Within r²SCAN+rVV10, FeSeI (I212121) is found to have a net magnetic moment μ of 0.00 Bohr magnetons per atom.
Within r2SCAN, orthorhombic intermetallic MoFeAl4 (No. 22) is found to have a net magnetic moment μ of 0.33 Bohr magnetons per atom.